1. rhombohedral rubidium hexachlorozirconate in R-3, +1.2% (11-20) biaxial strain: r2SCAN+D3(BJ) lattice constant c 17.68 Å, density 3.021 g/cm³, mean distance to the nearest neighbour 2.708 Å, shortest distance from Zr to its first shell of neighbours 2.469 Å, longest distance from Zr to its first shell of neighbours 2.473 Å, strain normal to the (11-20) plane -0.730 %; vs experiment: unstrained Rb2ZrCl6 (Fm-3m): density = 2.94 g/cm³ (298 K)
2. β-yttrium pyrosilicate, -0.75% (100) biaxial strain: PBEsol lowest optical phonon at the zone centre (negative if imaginary) 109.0 cm⁻¹, mean electronic relative permittivity 3.293, long-wavelength refractive index (mean over directions) 1.815; vs experiment: unstrained Y2Si2O7 (phase not stated): refractive index = 1.738 (at 589 nm, middle principal value)
3. Co4CuAgAl2 in Cmmm: HISS volume 13.5 Å³ per atom
4. tetragonal In2AgAsSe2 in I-4m2: PET-OMAD-S (machine-learned potential) volume 27.7 Å³ per atom
5. trigonal ordered Ga0.75Al0.25As in P3m1: r2SCAN (remark: without LO-TO splitting) highest zone-center phonon 371 cm⁻¹
6. tetragonal intermetallic Zr3CuZn2 in P4mm: PBEsol formation energy -0.17 eV per atom
7. tetragonal lithium indium fluoride Li5InF8 in I-4m2: vdW-DF2 formation energy -3.13 eV per atom
8. orthorhombic intermetallic Nb2Ga3Pd3 in C222: HSEsol calculated band gap 0.00 eV
9. orthorhombic intermetallic HfMoGa in Imma: PBEsol volume 16.9 Å³ per atom
10. tetragonal Mo4Ti4C3N in I4mm: MACE-MPA-0 (machine-learned potential) formation energy -0.71 eV per atom
11. InGaPoSe2 in Cc: PET-MAD-S 1.6+D3(BJ) (machine-learned potential) shear modulus (Hill average) 13.73 GPa, Young's modulus (Hill average) 33.97 GPa, Poisson's ratio (Hill average) 0.237, longitudinal speed of sound in a polycrystal 2.604 km/s, transverse speed of sound in a polycrystal 1.528 km/s, elastic Debye temperature 160.3 K
12. trigonal La2CN2O2 in P-3m1: HSE06 calculated smallest direct gap 5.134 eV